- substrate-free Hf₀.₅Zr₀.₅O₂ film with a thickness of 6 cation layers, cut parallel to the (010) plane of the polar Pca21 crystal, [001] polar axis, layer-by-layer Hf/Zr ordering, biaxial strain ε = -1.5%, adsorbate-free: r2SCAN+rVV10 (remark: not checked against measurements) mean bond length of O bound to 2 cations (at the surface) 1.99 Å, mean Bader charge of O bound to 2 cations (at the surface) -1.24 e, mean bond length of O bound to 4 cations (at the surface) 2.20 Å, mean Bader charge of O bound to 4 cations (at the surface) -1.36 e
- a free-standing (001) film of 2 cation layers cut from monoclinic (P21/c) HfO2, bare: r2SCAN+rVV10 (remark: not checked against measurements; it may have no barrier to the lower form; only metastable) mean bond length of O bound to 2 cations (at the face with the higher vacuum level) 2.03 Å, mean Bader charge of O bound to 2 cations (at the face with the higher vacuum level) -1.28 e, mean bond length of O bound to 3 cations (at the face with the higher vacuum level) 2.03 Å, mean Bader charge of O bound to 3 cations (at the face with the higher vacuum level) -1.28 e, mean bond length of O bound to 4 cations (at the face with the higher vacuum level) 2.19 Å, mean Bader charge of O bound to 4 cations (at the face with the higher vacuum level) -1.32 e
- substrate-free ZrO₂ film with a thickness of 2 cation layers, cut parallel to the (111) plane of the polar Pca21 crystal, polar axis [001], adsorbed species: OH⁻ (positive face) and H⁺ (negative face), 1 each per 46 Å²: r2SCAN+rVV10 (remark: not checked against measurements) mean bond length of O bound to 2 cations (at the polarization's negative face) 2.01 Å, mean Bader charge of O bound to 2 cations (at the polarization's negative face) -1.28 e, mean bond length of O bound to 3 cations (at the polarization's negative face) 2.16 Å, mean Bader charge of O bound to 3 cations (at the polarization's negative face) -1.34 e, mean bond length of O bound to 4 cations (at the polarization's negative face) 2.19 Å, mean Bader charge of O bound to 4 cations (at the polarization's negative face) -1.33 e
- freestanding rutile-type TiO₂ (P42/mnm) nanosheet with (101) faces and a thickness of 6 cation layers, (2×1) surface cell of 50 Å², 3 H₂O adsorbed per side: r2SCAN+rVV10 (remark: not checked against measurements; sensitive to the arrangement of H) mean bond length of O bound to 2 cations (at the face with the higher vacuum level) 1.83 Å, mean Bader charge of O bound to 2 cations (at the face with the higher vacuum level) -1.10 e, mean bond length of O bound to 3 cations (at the face with the higher vacuum level) 1.98 Å, mean Bader charge of O bound to 3 cations (at the face with the higher vacuum level) -1.19 e, mean bond length of OH bound to 1 cation (at the face with the higher vacuum level) 1.91 Å, mean Bader charge of OH bound to 1 cation (at the face with the higher vacuum level) -0.61 e